First-principles data

Calculations on zinc-blende beryllium polonide with G0W0 with spin-orbit coupling yield a calculated energy gap of 1.89 eV.
Calculations on chalcopyrite CuTlSe2 with r2SCAN+rVV10 yield an elastic shear modulus of 19 GPa and an E-modulus of 52 GPa.
Calculations on Ga9Ag2Er3 (space group #71) with DFT (r2SCAN) yield a ρ of 8.62 g cm⁻³, a decomposition energy (negative if stable) of 15 meV per atom and a DOS at the Fermi level of 0.40 per eV per atom.
Calculations on MoV3O6 (space group #155) with r2SCAN+rVV10 yield a compression modulus of 218 GPa.